Simulation summary

r2SCAN meta-GGA run on amorphous InGaZnO4, Zn atom (bonded to 4 O; 3.06 Å from the defect) at an O vacancy holding one H (charge -1; as H on metal; the missing O was bonded to 3 In; nearest metals In at 1.7 Å, In at 1.8 Å, In at 2.2 Å, Zn at 3.1 Å and In at 3.2 Å) (remark: not checked against measurements; a learned potential made the glass; it may ionize in a larger cell; metals trap two of the electrons, and in HSE06 such forms are almost never as stable as charge +1; without the cell's charged background, about 0.2 eV higher per unit of positive charge; with the core hole its sign may differ) finished: ΔEB(Zn 1s, initial state) with respect to the pristine-film Zn average = 0.07 eV, initial-state chemical shift of the Zn 1s XPS binding energy from the same atom's defect-free value = -0.02 eV
r²SCAN-D4//ωB97X-D3(BJ) run on the gas-phase protolysis Ru(acac)2(CO)2 + HCl → Ru(acac)Cl(CO)2 + Hacac, Hacac: acetylacetone (enol), acac: acetylacetonate (remark: the same calculation in ωB97M-V missed its lab check on transition metals' reaction enthalpies) finished: reaction enthalpy ΔHr (298 K) = 67.6 kJ/mol
PBEsol on HSE06 geometries run on nitrided SiO₂ on Si₀.₇₅Ge₀.₂₅(110) biaxially strained to Si, Si dangling bond (backed by two Si and one Ge) (charge 0; spin moment 1 μB; 1.0 Å into the Si0.75Ge0.25 from the interface; nearest its centre are Si at 0.0 Å, Si at 2.3 Å and Si at 2.3 Å) in a stack (remark: atoms' shifts narrowly missed their lab check; one small model of the interface) finished: initial-state shift in the 2p binding energy of one silicon atom caused by the defect centered 4.3 Å away = -0.02 eV
ωB97M-V//ωB97X-D3(BJ) run on gaseous LaH(NMe2)2, name: bis(dimethylamido)hydridolanthanum finished: nitrogen 2p content of the orbital vacated by vertical electron removal = 71 %, hydrogen 1s content of the orbital vacated by vertical electron removal = 18 %, lanthanum 5d content of the orbital vacated by vertical electron removal = 7 %, rms radius of the hole orbital for vertical ionization = 1.8 Å
PBEsol + non-self-consistent spin-orbit coupling on rescaled r²SCAN geometries run on Au (gold) (space group No. 225), free-standing 0.71 nm thick (111) film, 3 atomic layers, with 6.8 O atoms/nm² adsorbed in an ordered layer on the top face, 300 K, current along [1-21] (remark: not checked against measurements; partly reconstructed from the ideal cut) finished: width-normalized ballistic conductance = 5.01 G₀/nm, area-specific ballistic conductance G_bal/A = 0.549 ×10¹⁵ S/m², conductance per unit cross section relative to bulk in the ballistic limit = 0.621, conductivity normalised by its bulk value at the same constant τ = 0.468, fraction of the adsorbate-free film's ballistic conductance along the same lattice direction = 0.596
DFT-LDA run on cation-deficient wurtzite ZnO with 6.25% of cation sites vacant to compensate Sc on 12.5% of cation sites, stress-free, one quasi-random Zn39Sc6O48 cell, uniform polarization reversal through the layered hexagonal structure (remark: the same calculation in r2SCAN+rVV10 missed its lab check; real films switch at far lower fields) finished: intrinsic coercive field for forward switching, from the steepest slope of the energy path = 9.7 MV/cm, Ec (intrinsic, max. path slope, backward) = 6.1 MV/cm
r²SCAN+rVV10 + transition-state theory with a kT/h prefactor run on intact Al-O bond near the interface of a-Al₂O₃ on SnO(001), 0.4 Å into the amorphous Al2O3 from interface 1, total charge 0, reaction: Al-O + H2 → Al-H + H-O (remark: one path at one site in one model; an end point may not be fully relaxed; may include a change elsewhere in the stack; the products have a lower arrangement; not checked against measurements) finished: log10 of the ZPE-corrected reverse rate constant in s⁻¹ at 125 °C = 10.5, log10 of the ZPE-corrected reverse rate constant in s⁻¹ at 400 °C = 11.7
HSE06 hybrid DFT run on interstitial O near the interface of amorphous HfO2 on amorphous In3GaZn2O8, 1.0 Å into the amorphous HfO2 from interface 1, bonded to 2 Hf + 1 O + 1 Zn at charge +2, bonded to 1 Hf + 1 In + 1 Zn at charge -2 (remark: one site in one model; the glass itself may hold the carrier; includes a wider rearrangement of the stack; the defect moves or rebonds away from this site; not converged with the cell's size; this method missed its lab check) finished: +2/+1 trap level above the valence band edge of amorphous In₃GaZn₂O₈ = 0.23 eV, EC − Et (+2/+1, a-In₃GaZn₂O₈) = 2.03 eV, +2/+1 trap level above the valence band edge of amorphous HfO₂ = 0.66 eV, EC − Et (+2/+1, a-HfO₂) = 4.90 eV
r²SCAN+rVV10 run on antipolar orthorhombic (Pbca) ZrO2 with Ba on 6.25% of the cation sites and compensating vacancies on 3.12% of the O sites, clamped to the polar phase's (001) plane at 0% biaxial strain, in its own lowest orientation, one quasi-random Zr30Ba2O62 cell (remark: not checked against measurements) finished: energy difference from the polar Pca2_1 film, E − E_film(Pca2_1) = -21.2 meV per formula unit
transition-state theory with Eckart tunneling on ωB97M-V//ωB97X-D3(BJ) run on gas-phase ligand exchange TaH3Cp2 + SiH2Cl2 → TaH2Cp2Cl + SiH3Cl (remark: not checked against measurements; part of the path wasn't followed, so the barrier may be higher) finished: decadic logarithm of the reaction rate constant in cm³ per molecule per second at 100 °C in the high-pressure limit = -26.2, decadic logarithm of the reaction rate constant in cm³ per molecule per second at 200 °C in the high-pressure limit = -23.8, decadic logarithm of the reaction rate constant in cm³ per molecule per second at 300 °C in the high-pressure limit = -22.2, decadic logarithm of the reaction rate constant in cm³ per molecule per second at 400 °C in the high-pressure limit = -21.1
DD-PBE0 on HSE06 geometries run on c-indium sesquioxide, Zr_{In}–Fᵢ pair, charge +1, spin 1/2, on the In site with 6 O at a mean 2.19 Å, about C1 symmetry, nucleus: In with 6 O at 2.11 to 2.22 Å, 4.67 Å from the atom with the most spin (remark: a lower, rearranged state exists) finished: indium-115 quadrupole coupling constant eQV_zz/h = -105 MHz, atomic spin population (Voronoi partitioning) = 0.000 electrons
r²SCAN ΔSCF on r²SCAN+rVV10 geometries run on pristine AlN (101̄0) facet, Ti atom (in C6H18N3Ti; bonded to 3 N, and to 2 N of the surface) of the adsorbed product of the step Ti(NMe2)4 → Ti(NMe2)3* + NMe2*, coverage 1.08 per nm² (remark: not checked against measurements; the product may have lower forms; less sure, as electrons probably drifted into a level that the hole pulls down; less sure for a transition metal in a compound) finished: core-level Ti 2p3/2 binding-energy shift (relative to Ti bonded to 4 N in gaseous Ti(NMe2)4) = 0.83 eV, final-state (screening) part of the Ti 2p3/2 shift (relative to Ti bonded to 4 N in gaseous Ti(NMe2)4) = -1.54 eV
r²SCAN on r²SCAN+rVV10 geometries run on amorphous silicon oxycarbide with 9% C and no H (modelled as Si42C10O64), reaction Si-C + HBr → Si-Br + H-C of one molecule with one Si-C bond, at one 1.89 Å bond picked as typical, with the attacked Si bonded to 3 O and 1 C, and the leaving C to 4 Si at angles of 107°, 114° and 117° to the bond (remark: the same calculation in r2SCAN+rVV10 missed its lab check on reaction energies; the glass is a bond-switching model; the molecule splits at another bond first) finished: reaction energy ΔE referenced to the isolated molecule and the bare glass, negative if favorable = 2.70 eV
harmonic transition-state theory on RPBE//rev-vdW-DF2 run on the reaction Pt(CH3)3(Cp)* → Pt(CH3)2(Cp)* + CH3* on Si-terminated PtSi(011) (axes b < a < c) precovered with 2.5 H per nm², 1.58 nm² cell (remark: any barrier to entering the layer is left out; only an estimate, as no saddle converged; may be too fast, as any rise to the separated fragments isn't counted) finished: common logarithm of the reaction probability per surface collision from the gas phase at 300 °C, layer blocking not included = -12.2
PBEsol on HSE06 geometries run on zinc-blende gallium(III) arsenide (space group No. 216), Ga_{As}–Vac_{As} pair, charge 0, spin 1/2, about C1 symmetry, nucleus: As with 4 Ga at 2.40 to 2.51 Å, 3.8 Å from the atom with the most spin (remark: the isotropic part lacks core polarization; in a test radical the isotropic part was over 25% off the all-electron value) finished: isotropic hyperfine coupling to arsenic-75 = 60.1 MHz, ⁷⁵As anisotropic hyperfine constant b (A∥ = a + 2b) = 17.9 MHz
HSE06 hybrid DFT run on near-interface Ga_Al in an a-Al₂O₃/a-InGa₃Zn₂O₈ stack, 0.3 Å into the amorphous Al2O3 from interface 2, at a site bonded to 4 O (remark: one site in one model; involves a charge at which the stack's own anions bond to each other; this method missed its lab check) finished: +2/0 trap level above the valence band edge of amorphous InGa₃Zn₂O₈ = 1.10 eV, EC − Et (+2/0, a-InGa₃Zn₂O₈) = 1.76 eV, +2/0 trap level above the valence band edge of amorphous Al₂O₃ = 0.73 eV, EC − Et (+2/0, a-Al₂O₃) = 4.70 eV
r2SCAN meta-GGA run on Ni at the Σ3(112)[11̄0] symmetric tilt GB in fcc Al, 1.28 solute atoms per nm² (remark: this method missed its lab check) finished: ΔE_seg of the lowest-energy segregation site vs. the most stable bulk Al site (negative = favourable) = -0.65 eV
ωB97M-V/C-PCM//B3LYP-D4 run on water attack on the SiN_x model cluster SiF₃-N(SiH₃)₂ in the aqueous phase with rupture of the Si–N bond, 6 further explicit waters, in pure water, associative path (remark: this method missed its lab check) finished: ΔG(TS4) vs. separated reactants (Si–N cleavage, 25 °C) = 14.4 kJ/mol, Gibbs free energy of the product complex relative to the separated reactants at 25 °C = -9.5 kJ/mol
PBEsol on HSE06 geometries run on Si2N2O (space group Cmc21), B on Si's site next to N on O's site, charge -1, spin 1/2, about C1 symmetry, nucleus: N with 1 B at 1.60 Å and 2 Si at 1.70 to 1.71 Å, 2.43 Å from the atom with the most spin finished: isotropic hyperfine parameter A_iso of ¹⁴N = 14.0 MHz, nitrogen-14 anisotropic hyperfine parameter (A∥ − a)/2 = 4.30 MHz, CQ(¹⁴N) = -1.88 MHz, atomic spin population (Voronoi partitioning) = 0.084 electrons
r²SCAN on HSE06 geometries run on ZrSiO₄ (zirconium orthosilicate) (space group No. 141), Vac_{O}–Vac_{O} pair, charge -1, spin 1/2, about C2 symmetry, nucleus: O with 1 Si at 1.61 Å and 2 Zr at 2.21 to 2.24 Å, 2.24 Å from the atom with the most spin, mean of 2 alike (remark: this charge is never the stable one; in a test radical the isotropic part was over 25% off the all-electron value) finished: isotropic hyperfine parameter a for ¹⁷O = -0.17 MHz, ¹⁷O anisotropic hfi parameter (A∥ − a)/2 = -1.49 MHz
HSE06 hybrid DFT run on oxygen-deficient monoclinic HfO₂ (P21/c) with La at a cation fraction of 6.25%, compensating vacancies at 1.56% of the oxygen positions and plane-by-plane dopant filling of contiguous cation planes normal to the polar cell's b axis, stress-free, Hf30La2O63 cell (remark: not checked against measurements) finished: calculated Eg (counting any defect levels) = 5.3 eV
HSE06 + one-dimensional multiphonon theory run on alpha-beryllia, B_{Be} center, net spin 1 μB at charge 0 and 0 μB at charge -1 (remark: one charge is never the lowest (negative U); such values missed their lab check badly, and real capture can be far faster) finished: direct multiphonon electron capture cross-section at room temperature, charge state 0 = 7.2e-15 cm², direct multiphonon electron capture cross-section at 150 K, charge state 0 = 1e-14 cm², direct multiphonon electron capture cross-section at 450 K, charge state 0 = 5.9e-15 cm², Cn (300 K, direct multiphonon capture, defect charge q = 0 before capture) = 1.1e-07 cm³/s, Ea of the electron capture cross section around 300 K, defect initially in charge state 0 = -0.01 eV
HISS run on a Si dangling bond (backed by two Si and one Ge) with added NH2 near the interface of HfO2/SiO2 on Si0.75Ge0.25(001) strained to Si, 0.5 Å into the Si0.75Ge0.25 from interface 1, the upper (001) face of Si0.75Ge0.25 against SiO2 (remark: one site in one model; the site was built around H, so may be tight; a lower structure may be missing; its depth differs with its charge; not checked against measurements) finished: passivation reaction energy (negative if exothermic) exchanging atoms with N₂ molecules and H₂ molecules at a Fermi level at mid-gap of Si₀.₇₅Ge₀.₂₅ = -2.60 eV, defect passivation reaction energy from NH₃ evolving 1/2 H₂, exothermic negative, EF at midgap of Si₀.₇₅Ge₀.₂₅ = -1.37 eV
LAK on r²SCAN geometries run on a-In–Ga–Zn–O with cation ratio In:Ga:Zn = 10:1:1, O atom (bonded to 3 In and 1 Zn at 2.08 to 2.22 Å), defect-free, quenched sample 5 (remark: such values missed their lab check; a learned potential made the glass) finished: ¹⁷O NMR quadrupolar coupling parameter C_Q = -4.14 MHz
r²SCAN on r²SCAN+rVV10 geometries run on pristine hexagonal La₂O₃(0001), C atom (in C3H9Si; bonded to 3 H and Si; one of 3 alike) of reacted SiMe3Cl (split into C3H9Si (on O) and Cl (on La)), coverage 0.83 per nm² (remark: other products may be lower; a little less sure, as it converged slowly) finished: Bader charge on C in the core-hole state, including the charge of the hole = -1.43 e, change in adsorbate Bader electron population from the ground state to the core-hole state (overestimates electron transfer) = 0.12
r2SCAN meta-GGA run on amorphous In-Zn oxide (In:Zn = 1:1), In atom (with a share of the trapped electrons; neighbours O at 2.13, 2.14, 2.19 and 2.33 Å; nearest metal In at 2.92 Å; 2.01 Å from the defect) at an O vacancy (charge 0; the missing O was bonded to 4 In; nearest metals In at 1.4 Å, In at 2.0 Å, In at 2.4 Å, In at 2.5 Å and Zn at 3.3 Å) (remark: not checked against measurements; a learned potential made the glass; with the core hole its sign may differ) finished: ΔEB(In 1s, initial state) with respect to the pristine-film In average = 0.50 eV, initial-state chemical shift of the In 1s XPS binding energy from the same atom's defect-free value = 0.37 eV
GGA-PBEsol run on C diffusion along the Σ17 (410)[001] symmetric tilt grain boundary in fcc Cu (remark: the same calculation in r2SCAN missed its lab check) finished: Q = E_f + Em along [001] (E_f = 0 if no defect must form) = 0.71 eV, Q = E_f + Em along [14̄0] (E_f = 0 if no defect must form) = 1.49 eV, minimum activation energy over directions, referenced to bulk diffusion = -0.48 eV, segregation-corrected activation energy difference, Qgb + E_seg − Q_bulk (easiest direction) = -1.46 eV
ωB97X-D3(BJ) run on encounter complex of RhCl₃ and H₂O en route to the oxidative-addition product RhH(OH)Cl₃ in the gas phase, singlet finished: d(O–H) for the bond broken by the reaction = 0.97 Å, Mayer bond order (MBO) of the O–H bond cleaved during the reaction = 0.94, r_Rh–O (bond formed during the reaction) = 2.15 Å, Mayer bond index of the Rh-O bond that the reaction creates = 0.38, r_Rh–H (bond formed during the reaction) = 2.56 Å, Mayer bond index of the Rh-H bond that the reaction creates = 0.00
r2SCAN meta-GGA run on rutile stannic oxide (space group No. 136), Ir_{Sn} center, net spin 1 μB at charge +2 and 2 μB at charge +1 (remark: one charge would lose its carrier to a band) finished: generalised configuration coordinate offset ΔQ between the +2 and +1 charge states = 1.27 amu^½ Å, largest atomic displacement between the +2 and +1 charge states = 0.06 Å
rev-vdW-DF2 run on reaction Al(N(CH3)2)* → Al* + N(CH3)2* on Al/Rh-terminated RhAl(110) precovered with 15.8 Al per nm², 1.01 nm² cell (remark: this method missed its lab check on clean surfaces' barriers; the surface itself rearranges) finished: energy barrier for the surface reaction from the adsorbed initial state = 0.49 eV, transition-state energy relative to the separately adsorbed products = 0.13 eV, difference in gas-referenced transition-state energy between the covered and clean surfaces (covered − clean) = 0.36 eV
GGA-PBEsol run on interfacial diffusion of La at the Rh(111)/α-Al₂O₃(0001) coincidence interface with Al termination, matched at 3:1 surface cells, rotated by 30°, Al2O3 strained by -2.2% and -2.2% (remark: the same calculation in r2SCAN missed its lab check; an idealized interface; the cell's two interfaces act on each other across the thin layer) finished: Q = E_f + Em along [1̄01] (E_f = 0 if no defect must form) = 2.67 eV, Q = E_f + Em along [12̄1] (E_f = 0 if no defect must form) = 2.67 eV, minimum activation energy over directions, referenced to bulk diffusion = -0.39 eV, segregation-corrected activation energy difference, Qgb + E_seg − Q_bulk (easiest direction) = -3.38 eV
r²SCAN ΔSCF on r²SCAN+rVV10 geometries run on (111)-oriented bixbyite Y₂O₃ with a bare surface, O atom (bonded to Mo, and to Y of the surface) of intact adsorbed MoO2Cl2, coverage 0.52 per nm² (remark: its lab check passed, but had no case like this; partly dissociated, with a bond stretched by over 18%; at best metastable, as a reacted form is lower; less sure, as electrons probably drifted into a level that the hole pulls down) finished: O 1s binding energy (referenced to the vacuum level of the adsorbate-free surface, calibrated to one measured line) = 535.88 eV, XPS chemical shift of O 1s from the substrate component = 2.08 eV, final-state (screening) contribution to the O 1s binding energy shift from the substrate line = -0.21 eV